| Crystal | Symmetry | Case | Method | Formation energy from the elements [eV atom⁻¹] | experimental value |
|---|---|---|---|---|---|
| Tl2SnS3 | C2/m | - | r²SCAN+rVV10 | -0.5 | - |
| orthorhombic Na₂SrCdSb₂ | Pmc2₁ | - | r2SCAN meta-GGA | -0.7 | - |
| trigonal Li₂BaEuSb₂ | P3̄m1 | - | r2SCAN meta-GGA | -1.1 | - |
| monoclinic Pb₃WO₆ | P2₁ | - | DFT (PBE) | -1.5 | - |
| InAlP2 | I-42d | - | HSEsol | -0.5 | - |
| rock-salt CuCl | - | - | r²SCAN+rVV10 | -0.5 | CuCl (nantokite, F-43m): formation enthalpy -137.2 kJ/mol (298 K) |
| Y2PI | P63/mmc | no spin | r2SCAN meta-GGA | -1.5 | - |
| L12 CuAu₃ | - | - | r2SCAN meta-GGA | 0.0 | CuAu3 (phase not stated): formation enthalpy -16.1 kJ/mol (298 K) |
| rosiaite-type PbSb₂O₆ | - | - | DFT (PBE) | -1.4 | - |
| tetragonal UNi₂P₂ | I4/mmm | - | r2SCAN meta-GGA | -0.9 | - |
| trigonal Bi₂O₃ | P31c | - | HSE06+D3 | -1.1 | Bi2O3 (P21/c): formation enthalpy -573.9 kJ/mol |
| cubic Ba₂AuBi | Fm3̄m | - | r2SCAN meta-GGA | -1.0 | - |